Computed values

[HSE06] ordered In0.25Al0.75Sb [P3m1], ε_biax = +1% in the (11-20) plane: theoretical smallest direct gap = 1.150 eV, energy relative to the unstrained cell = 2.093 meV/atom, mean in-plane stress, positive in tension = 1.083 GPa
[HSE06] LiMgSeCl [R3m] (remark: doubtful: it includes the strain energy of another functional's geometry): formation energy = -1.63 eV/atom
[SCAN+rVV10] AlTiSiN [P63mc]: volume = 12.0 Å³/atom
[HSE06] BaAgIBr2 [C2/m] (remark: doubtful: it includes the strain energy of another functional's geometry): energy of mixing from BaAgI3 and BaAgBr3 in the C2/m structure = 13.77 meV/atom